PBEsol on HSE06 geometries gives Cu on Ti's site in anatase TiO2 (I41/amd) (charge +1, spin 2, about Cs symmetry, nucleus: Cu with 6 O at 1.94 to 2.04 Å, part of the defect and with the most spin) (remark: not checked against measurements; a lower, rearranged state exists) a quadrupole coupling eQVzz/h of ⁶³Cu of 9.15 MHz.

r²SCAN on HSE06 geometries predicts that a Cuᵢ center in alpha-Al₂O₃ (charge 0, spin 1/2, about C1 symmetry, nucleus: Cu with 6 O at 2.01 to 2.35 Å and 2 Al at 2.12 to 2.28 Å, part of the defect, 2.12 Å from the atom with the most spin) (remark: not checked against measurements; this charge is never the stable one) has a quadrupole coupling eQVzz/h of ⁶³Cu of -12.2 MHz.